Calculated properties

monoclinic BaCaPt<sub>4</sub>Bi<sub>2</sub>Sb<sub>2</sub> in P2<sub>1</sub>/m, superlattice with 2/2 periodicity by PET-MAD-S 1.6 (machine-learned potential) -> Voigt–Reuss–Hill shear modulus 24.49 GPa, polycrystalline Young's modulus (Hill) 66.87 GPa, Poisson's ratio (Voigt–Reuss–Hill average) 0.365, polycrystalline P-wave velocity 3.247 km/s, shear sound speed (polycrystalline) 1.496 km/s, Debye temperature derived from elastic moduli 172.6 K
Pb4SSeTe2 in R-3m by PET-MAD-S 1.6 (machine-learned potential) -> ΔH<sub>f</sub> -0.6 eV atom⁻¹